DFT results

## I4/mmm Hf3Te2(001) on Fm-3m LiCl(100)
r2SCAN+rVV10 results
d<sub>min</sub> (film–substrate): 3.24 Å
interface dipole potential: -0.0894 eV

## cubic Si(111) on top of rhombohedral RbHoO<sub>2</sub>(10-14)
r2SCAN+rVV10 results
d<sub>min</sub> (film–substrate): 1.68 Å

## a-Lu<sub>0.6</sub>P<sub>0.4</sub>O<sub>1.16</sub>N<sub>0.5</sub>/4H-SiC insulator-semiconductor interface
r2SCAN with hybrid band edges results
remark: a learned potential made the glass
valence band offset (barrier for holes from 4H-SiC into Lu<sub>0.6</sub>P<sub>0.4</sub>O<sub>1.16</sub>N<sub>0.5</sub>): 1.05 eV

## cubic LiCl(100) on top of hexagonal MgTe(11-20)
r2SCAN+rVV10 results
ideal work of separation: 0.181 J m-2
d<sub>min</sub> (film–substrate): 2.47 Å
interface dipole potential: -1.73 eV

## fcc Au(100) on top of B1 NaI(100)
r2SCAN+rVV10 results
remark: this method failed a lab check: work of separation
ideal work of separation: 0.526 J m-2

## cubic ZrN(100) on top of bcc V(100)
r2SCAN+rVV10 results
ideal work of separation: 3.42 J m-2
d<sub>min</sub> (film–substrate): 2.01 Å
work function difference (ZrN minus V): -1.59 eV

## Mo(110)/YPO<sub>4</sub>(100) interface
r2SCAN+rVV10 results
remark: this method failed a lab check: a work of adhesion's change between two substrates
ideal work of separation: 1.03 J m-2
W<sub>ad</sub> (capped at 2γ_metal): 1.03 J m-2
Young contact angle θ<sub>Y</sub>: 134 deg

## Mo(110)/LaPO<sub>4</sub>(010) interface
r2SCAN+rVV10 results
remark: this method failed a lab check: a work of adhesion's change between two substrates
ideal work of separation: 0.970 J m-2
W<sub>ad</sub> (capped at 2γ_metal): 0.966 J m-2
Young contact angle θ<sub>Y</sub>: 136 deg

## cubic TaC(100) on top of hexagonal WB<sub>2</sub>(0001)
r2SCAN+rVV10 results
ideal work of separation: 4.14 J m-2
d<sub>min</sub> (film–substrate): 2.21 Å
work function difference (TaC minus WB<sub>2</sub>): -1.23 eV

## α-Ga(001)/hexagonal GaN(11-20)
r2SCAN+rVV10 with HSE06 band edges results
remark: this method failed a lab check: a barrier's change between two metals on one substrate
φ<sub>Bn</sub>: 0.917 eV
φ<sub>Bp</sub>: 2.28 eV

## a-SiO<sub>2</sub>/a-HfO<sub>2</sub> interface with W–Ta oxide interlayer (cation ratio 75:25)
r2SCAN meta-GGA results
remark: a learned potential made the glass
change in threshold voltage: -0.167 V
change in thickness on adding the layer: 4.13 Å
energy relative to the crystalline oxide, normalised per cation: 0.168 eV

## RhGe on AlAs(001)
r2SCAN with HSE06 band edges results
remark: this method failed a lab check: a barrier's change between two contacts on one III–V crystal; this method failed a lab check: a barrier's change between two nitrides or other such compounds on Si or Ge
φ<sub>Bn</sub>: 0.979 eV
φ<sub>Bp</sub>: 1.01 eV